Simulation summary

Formula	Space group	Theory	Result
La$_{3}$Sc	Pm$\bar{3}$m	r2SCAN	shortest La–La bond length 3.63 Å; shortest La–Sc distance 3.63 Å
NaAg$_{5}$Cl$_{6}$	C2/m	r2SCAN	shortest Ag–Cl distance 2.76 Å; shortest Na–Cl distance 2.79 Å
Y$_{4}$SnSbN	Cmcm	r2SCAN+rVV10	shortest Y–N distance 2.32 Å; shortest Y–Sn distance 3.11 Å; shortest Y–Sb distance 3.13 Å
Cs$_{3}$NbF$_{8}$	P6$_{3}$mc	r2SCAN	shortest Nb–F distance 1.96 Å; shortest Cs–F distance 2.99 Å
CaMg$_{2}$Cu$_{4}$	I4/mcm	r2SCAN	shortest Cu–Cu bond length 2.52 Å; shortest Mg–Cu distance 2.60 Å; shortest Ca–Cu distance 3.07 Å
potassium vanadium trioxide	P2$_{1}$/m	r2SCAN	shortest V–O distance 1.63 Å; shortest K–O distance 2.68 Å
TiCo$_{4}$Pt	F$\bar{4}$3m	r2SCAN	shortest Co–Co bond length 2.35 Å; shortest Co–Pt distance 2.76 Å; shortest Ti–Co distance 2.76 Å
CrRh$_{2}$O$_{6}$	P$\bar{3}$1m	r2SCAN	shortest Cr–O distance 1.93 Å; shortest Rh–O distance 1.97 Å
C28H24Co2N6O12	P-1	r2SCAN+rVV10	shortest Co–O distance 1.97 Å
Hf$_{2}$Ir$_{5}$GaB$_{2}$	P4/mbm	r2SCAN	shortest Ir–B distance 2.25 Å; shortest Hf–B distance 2.60 Å; shortest Ir–Ga distance 2.64 Å
V$_{6}$GaAl$_{5}$	Immm	r2SCAN	shortest V–Al distance 2.67 Å; shortest V–Ga distance 2.67 Å; shortest Al–Al bond length 2.68 Å
bismuth cobaltate	Pnma	r2SCAN+U	shortest Co–O distance 1.91 Å; shortest Bi–O distance 2.23 Å